{"compound": "CuMn2O3", "space_group": "P-1", "method": "r2SCAN+U", "largest atom-resolved magnetic moment [μ_B]": 4.06, "magnetisation μ0M [T]": 0.00, "lowest energy among non-FM spin configurations, referenced to FM [meV per magnetic atom]": -24}